Compound	Space group	System	Theory	Remark	Result
K3H2Cl	P-3m1	-	HISS	-	bulk modulus B 15 GPa
chalcopyrite zinc tin arsenide	-	Bi dopant on a Sn site (BiSn), substituted fraction x = 1/8	HSE06	doubtful: it includes the strain energy of another functional's geometry	substitutional energy 1.33 eV